LaLuO3(11-26) slab (R3c) by DFT-r2SCAN -> γ_surf 1.39 J/m2
NaBi2Te4(0001) slab (R-3m) by DFT-r2SCAN -> γ_surf 0.07 J/m2